Q: What does r²SCAN+D3(BJ) give for HfGeSn2Se8 (P-1)?
A: The crystal density is 6.044 g/cm3, the average distance from each atom to its closest neighbor is 2.632 angstrom, the cell length a is 6.626 angstrom, the b is 7.515 angstrom, the c is 7.517 angstrom and the mean distance d_avg of the 6 nearest atoms from the Ge site is 2.597 angstrom.

Q: What does SG4 give for Pb2Hg2SSe3 (R3m, No. 160)?
A: The calculated lowest direct bandgap is 0.415 eV.